| Crystal | System | Method | Shortest bond from adsorbate Re to surface O [Å] | Shortest hydrogen bond (O-H···O, from the surface's H to the acceptor) [Å] | Largest change in Re-O bond length on adsorption [Å] | Largest change in Re-C bond length on adsorption [Å] | Largest change in C-H bond length on adsorption [Å] |
|---|---|---|---|---|---|---|---|
| ReO3Me adsorbed on hydroxylated α-Al2O3(0001), with 15.3 bridging OH per nm² | coverage 0.73 per nm², intact | r²SCAN+rVV10 | 2.41 | 1.86 | 0.024 | 0.017 | -0.001 |